Within HSE06 hybrid DFT, the (100) surface of CsRbBr2F2 in I4mm (8.3 Å film) is found to have a theoretical band gap of 3.1 eV.